First-principles data

Si2N2O [Cmc21, no. 36] (sinoite, cell setting a > b > c, stretched along [010] with the remaining stresses relaxed) was studied in HSE06 on r2SCAN geometries (remark: the same calculation in r2SCAN missed its lab check), where its ideal tensile strength (estimated at r2SCAN's peak strain) equals 54.5 GPa.